DFT results

With HISS, we obtain for an O vacancy near the interface of SiO2 on relaxed Si0.25Ge0.75(001) (0.1 Å into the Si0.25Ge0.75 from interface 1, total charge 0, reaction: Si-Si + H2O → Si-OH + H-Si) (remark: one path at one site in one model; not checked against measurements) a forward activation energy of 2.42 eV, a reverse energy barrier of 2.21 eV and an energy of reaction (final minus initial state) of 0.20 eV.